Simulation summary

r2SCAN+U predicts that AsCuFeO6 (C2/c, monoclinic) (evaluated at temperature T = 300 K) has a frequency below which heat is carried (50%) of 86 cm-1 and a frequency below which heat is carried (90%) of 237 cm-1.